Calculated properties

Crystal	Symmetry	Theory	Result
tetragonal Y3Pt2Au	No. 123	r²SCAN	Y 4d PDOS at EF (states/eV/Y atom) 0.59; Pt 5d PDOS at EF (states/eV/Pt atom) 0.22; Au 5d PDOS at EF (states/eV/Au atom) 0.090
triclinic AlSb2Se2Cl4	No. 2	r²SCAN+rVV10	slope of Eg versus pressure -64.3 meV/GPa; theoretical hydrostatic deformation potential of the gap (dE_g/dlnV) 0.87 eV; theoretical direct-gap volume deformation potential aV 0.53 eV; bulk modulus −V(∂P/∂V) 13.6 GPa
C20H12FeN8Pd	P-1	r²SCAN+rVV10	elastic constant C45 -1.1 GPa; elastic constant C46 3.1 GPa; elastic constant C56 -1.6 GPa
tetragonal RbMnTe2	No. 119	r²SCAN+rVV10	elastic constant C11 39.8 GPa; elastic constant C12 13.1 GPa; elastic constant C13 22.9 GPa; elastic constant C33 28.7 GPa; elastic constant C44 15.6 GPa; elastic constant C66 11.1 GPa